Calculated properties

When Hg substituting for Cd in Mg3CdO4 (space group Pmn21) (1 in 4) is calculated with DFT-PBEsol, the calculated largest Eg near the Fermi energy is 1.776 eV and the calculated E_gap (HOMO-LUMO) is 1.776 eV.

We ran r2SCAN+D3(BJ) on selenium-site arsenic (site 1 of 2) in In4S3Se2Te (space group No. 8) (substitution level 1/6) and found that its unit cell dimension a is 6.942 Å, its unit-cell edge length b is 3.861 Å, its cell parameter along the c axis is 18.83 Å, its doped-site bond distance d_avg, averaged over the 3 nearest neighbours is 2.693 Å and its per-atom volume change ΔV/V0 is -1.804 %.

When the (100) surface of SrMg2Rh2 (space group No. 127) (t_film = 7.8 Å) is calculated with DFT (LDA) (remark: doubtful: it includes the strain energy of another functional's geometry), the surface energy is 1.5 J/m².

When VRu3Te6 (space group No. 148) is calculated with BEEF-vdW, the E_f is -0.2 eV atom⁻¹.

We ran DFT-PBEsol on the (101) surface of CsCuF3 (space group P4/mbm) (8.4 Å film) (remark: doubtful) and found that its surface energy is 0.3 J/m².

We ran PET-OMAD-S (machine-learned potential) on TiZr8 (space group No. 191) and found that its E_f is 0.0 eV atom⁻¹.

We ran DFT-HSE06 on phosphorus-site tin (site 3 of 3) in Ga6Al2N5P3 (space group No. 8) (substitution level 1/6) and found that its energy of substitution is 3.8 eV.

We ran r2SCAN+SOC on Ge substituting for Si in Cu7Si (space group Fm-3m) (1 in 4) and found that its mean density of states in a window of roughly ±0.4 eV centred on EF is 0.265 states/eV per atom.

When a neutral sulfur-on-bromine antisite in a sheet of ZrS2Br2 (30-atom supercell) is calculated with HISS, the calculated E_gap (HOMO-LUMO) is 1.447 eV, the net spin magnetisation per cell is 1 μB and the maximum local spin moment is 0.200 μB.

When Zn substituting for Ni in ScNi2 (space group Fd-3m) (3.12% Zn) is calculated with HSE03, the mean density of states in a window of roughly ±0.4 eV centred on EF is 0.563 states/eV per atom.

We ran DFT-HSE06 on the (11-20) surface of PtAu3 (space group No. 166) (t_film = 4.3 Å) and found that its work function Φ is 4.9 eV.

When a neutral chromium vacancy (8-fold site) in Mo4Cr5 (space group No. 139) (27-atom supercell) is calculated with SG4, the mean density of states in a window of roughly ±0.4 eV centred on EF is 0.798 states/eV per atom.